r2SCAN gives a single He atom inserted into amorphous W₂N (averaged over supercells, most stable site in each) (remark: a learned potential made the glass) a distance from He to the nearest host atom of 2.17 Å and a coordination number of He of 10.7.